Si-I, divacancy (V2), charge +1, spin 1/2, about C2h symmetry, nucleus: Si with 4 Si at 2.34 to 2.38 Å, 3.86 Å from the atom with the most spin, mean of 4 alike by PBEsol on HSE06 geometries (remark: the ground state is unsure; not the lowest state that a search found; the isotropic part lacks core polarization) -> ²⁹Si a$_{iso}$ -16.3 MHz, anisotropic ²⁹Si hyperfine constant b (A∥ = a + 2b) -2.16 MHz
beta-Si$_3$N$_4$ in P6$_3$/m, As incorporated on the N sublattice, charge +1, spin 1/2, on the N site with 3 Si at a mean 1.73 Å, about C3h symmetry, nucleus: Si with 4 N at 1.72 to 1.74 Å, 4.39 Å from the atom with the most spin, mean of 6 alike by DD-PBE0 on HSE06 geometries (remark: this charge is never the stable one; the isotropic part lacks core polarization) -> ²⁹Si a$_{iso}$ -1.14 MHz, anisotropic ²⁹Si hyperfine constant b (A∥ = a + 2b) -0.28 MHz